Simulation summary

Within r2SCAN on r2SCAN+rVV10 geometries, a surface O atom (bonded to 3 Ga; 1.7 Å below the surface's top heavy atom; one of 8 alike) of bare β-Ga2O3(010) (remark: the surface is metastable, as it has a lower form) is found to have a ground-state partial charge on O from Bader analysis of -1.30 e, a Q_Bader of O (final state, incl. core-hole charge) of -0.80 e and a spread of initial-state O 1s binding-energy shifts over like sites (maximum minus minimum) of 0.29 eV. Within r2SCAN on r2SCAN+rVV10 geometries, an O atom (in Cl3HHfInO2; bonded to H and In; accepting an H bond from O) of the adsorbed product of the step In-O-H* + HfCl4 → In-O-HfCl3* + HCl (earlier: InMe3 binds at O-H and loses Me as CH4, then H2O replaces the grafted group's Me with OH, releasing CH4 (twice)) on (101) face of alpha-cristobalite SiO2 carrying 4.9 hydroxyls per square nanometre as single silanols (adsorbate coverage of 0.61 per nm²) (remark: the product may have lower forms) is found to have a ground-state partial charge on O from Bader analysis of -1.25 e, a Q_Bader of O (final state, incl. core-hole charge) of -0.74 e and a Bader electron gain ΔN of the adsorbate in response to core ionization (overestimates the transferred charge) of 0.18.